At the r2SCAN+rVV10 level, a surface Ru atom (bonded to 9 Ru, and to 2 C of the adsorbate; 0.1 Å above the adsorbate-free surface's top heavy atom) beside reacted Ru(EtCp)2 (rearranged) on bare Ru(0001) surface (surface coverage 0.99 nm⁻²) (remark: other products may be lower) shows a shortest bond length Ru-Ru of 2.61 Å, a longest bond length Ru-Ru of 2.78 Å, a shortest bond length Ru-C (to the adsorbate) of 2.26 Å and a longest bond length Ru-C (to the adsorbate) of 2.30 Å.